According to HISS+SOC, the Rh-Cd-Hg compound Rh2CdHg3 in Cmmm, #65 (uniaxial strain ε = +1.5% along [010]) has a calculated Eg of 0.00 eV. According to WC, the Ba-Li-Cu compound BaLiCu2 in R3m, #160 has a calculated Eg of 0.00 eV. At the AM05 level, the silver indium aluminum fluoride AgIn2AlF6 in Fm-3m, #225 shows a highest Gamma-point phonon wavenumber of the calculated cell of 543.6 cm-1. According to r²SCAN, the Sr-Ca-Al compound SrCa2Al in P4mm, #99 has a room-temperature resistivity of 33.9 μΩ-cm. According to SCAN, SnSi3CGe3 in Pmm2, #25 has a mean atomic volume of 19.7 A^3/atom. According to MACE-MPA-0 (machine-learned potential), HfNiGa in I4mm has a C44 of 72.90 GPa, a ν (Hill average) of 0.324, an isotropic aggregate VP of 4.277 km s⁻¹, a vt (polycrystal) of 2.180 km s⁻¹ and an elastic Debye temperature θD of 291.6 K. According to r²SCAN, inverse spinel MgIn2O4 in Imma, #74 has a ρ of 6.016 g/cm3, an average distance from each atom to its closest neighbor of 2.090 Å, a unit cell dimension a of 6.242 Å, a b of 6.358 Å, a c lattice constant of 8.845 Å and an average first-shell bond length around the In site of 2.128 Å. At the PBEsol level, the lanthanum tin phosphide LaSn3P4 in Pm-3m, #221 shows a mean atomic volume of 22.9 A^3/atom. According to MACE-MPA-0 (machine-learned potential), BeZnS2 in P3m1 (-2% uniaxial strain along [1-100]) has a mean atomic volume of 17.2 A^3/atom. According to r²SCAN, Nb2IrPt5 in I4/mmm (remark: without LO-TO splitting) has an ω_max(Γ) of 171 cm-1. According to r2SCAN+rVV10, CdHg2In3Sb3Te3 in Cm, #8 has a heat of formation of -0.24 eV per atom. At the r2SCAN-L level, Ba2CoSbO6 in Fm-3m, #225 (remark: not the ground state) shows a heat of formation of -2.10 eV per atom.